Relaxed structures from a DFT study of the gas-phase protolysis RhH(CO)4 + HBr → RhBr(CO)4 + H2

They can include metastable forms and fragments. Learned potentials proposed many of the starting structures.

A free molecule (1 Br, 4 C, 4 O and 1 Rh atoms, singlet), relaxed in ωB97X-D3(BJ):
10
pbc="F F F"
Rh 0.02 -0.087 -0.041
Br 0.562 -2.282 -1.087
C -1.679 -0.962 0.533
O -2.621 -1.516 0.828
C 1.68 -0.372 1.029
O 2.63 -0.594 1.603
C -0.389 1.579 0.754
O -0.634 2.58 1.233
C 0.166 0.65 -1.891
O 0.265 1.004 -2.962
